DFT results

formula & case & method & remark & charge state with the lowest formation energy at every Fermi level in the Si$_{0.75}$Ge$_{0.25}$ gap [e] \\
\hline
a Si dangling bond (backed by two Ge and one O) with As in place of the Si near the interface of HfO2/SiO2 on Si0.75Ge0.25(001) strained to Si & 0.4 Å into the Si0.75Ge0.25 from interface 4, the lower (001) face of Si0.75Ge0.25 against SiO2 & HISS & one site in one model; shallow levels aren't counted & 0.00 \\
SiO$_{2}$ layer on Si$_{0.75}$Ge$_{0.25}$(001) strained to match silicon in-plane & Si dangling bond (backed by two Si and one Ge, a model of the Pb1 centre) with added OH near the interface, 1.0 Å into the Si0.75Ge0.25 from interface 1 & r2SCAN & one site in one model; shallow levels aren't counted; a lower structure may be missing & 0.00 \\